Calculations on an O dangling bond (back-bonded to two Hf atoms) with added H near the amorphous HfO2/monolayer WSe2 interface (1.0 Å into the amorphous HfO2 from interface 2) with HISS (remark: one site in one model; shallow levels aren't counted; a lower structure may be missing) yield a stable charge across the gap of monolayer WSe2 of 0.00 e.
Calculations on an O dangling bond (backed by two Al) near the interface of amorphous Al2O3 on monolayer WSe2 (1.3 Å into the amorphous Al2O3 from interface 1) with r²SCAN+rVV10 (remark: one site in one model; shallow levels aren't counted; a metastable neutral radical may be missing) yield a stable charge across the gap of monolayer WSe2 of -1 e.